threefold-coordinated Si defect (bonded to three Si) to which H is added, near the interface of HfO2 on (001)-oriented Si, 0.6 Å into the silicon from its upper (001) interface with HfO2 (interface 1) / HSE06 hybrid DFT (remark: one site in one model; a nearby site is lower; a lower state of another sort isn't counted; a lower structure may be missing; this method missed its lab check) / binding energy (positive if bound) relative to interstitial H 7.9 Å into the Si (Fermi level at the VBM of Si): 1.80 eV
threefold-coordinated Si site (two Si neighbors, one O neighbor) with H added to its dangling bond near the Al2O3/Si(001) boundary, 0.6 Å into the silicon from its upper (001) interface with Al2O3 (interface 1) / HSE06 hybrid DFT (remark: one site in one model; a lower structure may be missing; this method missed its lab check) / binding energy (positive if bound) relative to interstitial H 7.9 Å into the Si (Fermi level at the VBM of Si): 1.48 eV / binding energy (positive if bound) relative to interstitial H 7.9 Å into the Si (Fermi level at mid-gap of Si): 2.60 eV / binding energy (positive if bound) relative to interstitial H 7.9 Å into the Si (Fermi level at the CBM of Si): 2.31 eV